DFT results

compound, case, functional, remark, "integrated IR absorption intensity per cell, polarised along the surface normal [km/mol]"
alpha-cristobalite SiO2 (101) surface carrying 4.9 × 10¹⁴ single silanols/cm², "band of the antisymmetric Si-Cl stretch of Cl bonded to Si (mixed with the skeletal bend at Si bonded to three Cl and O; 3 modes per cell) at the reacting site after the step Hf-O-H* + SiCl4 → Hf-O-SiCl3* + HCl (earlier: HfCl4 binds at O-H and loses Cl as HCl, then H2O replaces the grafted group's Cl with OH, releasing HCl (three times)), 1.6 nm² per periodic cell", PBEsol, not checked against measurements; another conformer than in r2SCAN+rVV10; a dipole slope is far from the other methods'; the product may have lower forms, 110